compound  space group  theory  volume [Å³ per atom]
LuBeCrO4  Pnma  r²SCAN  11
Mg2Rh3Al5  R-3m  r²SCAN  14